Simulation summary

formula & space group & theory & result \\
\hline
Co$_{2}$LaSi & Cmcm & r2SCAN & Im ε$_{inter}$ at ħω = 0.5 eV 35; Im ε$_{inter}$ at ħω = 0.75 eV 31; Im ε$_{inter}$ at ħω = 1 eV 32; Im ε$_{inter}$ at ħω = 1.25 eV 31; Im ε$_{inter}$ at ħω = 1.5 eV 28; Im ε$_{inter}$ at ħω = 2 eV 21 \\
PbAg$_{2}$CaCl$_{8}$ & P2/m & r²SCAN+rVV10 & total magnetic moment per atom 0.0 Bohr magnetons per atom \\
InAuSc & P$\bar{6}$2c & r2SCAN & real permittivity ε′ at 633 nm 0.44; ε″(633 nm) 26 \\
Mo$_{2}$CeKO$_{8}$ & P$\bar{3}$m1 & r²SCAN+U & magnetization 0.049 T \\